DFT results

Task: estimate the HSE06 with spin–orbit coupling result for p-type carriers in TaLi3O4 (P2/c).
Answer: Seebeck coefficient (1e+18 cm⁻³ doping, 900 K) 878 uV/K, Seebeck coefficient (1e+19 cm⁻³ doping, 900 K) 679 uV/K, Seebeck coefficient (1e+20 cm⁻³ doping, 900 K) 481 uV/K and Seebeck coefficient (1e+21 cm⁻³ doping, 900 K) 288 uV/K